formula; space group; case; functional; remark; A_iso(⁸⁹Y) [MHz]; axial component b of the ⁸⁹Y hyperfine tensor (where A∥ = a + 2b) [MHz]
cubic Y2O3; Ia-3; F on O's site next to N on O's site, charge +1, spin 1/2, about C1 symmetry, nucleus: Y with 4 O at 2.16 to 2.30 Å, 1 N at 2.31 Å and 1 F at 2.53 Å, 2.31 Å from the atom with the most spin; PBEsol on HSE06 geometries; the isotropic part lacks core polarization; 7.25; -0.03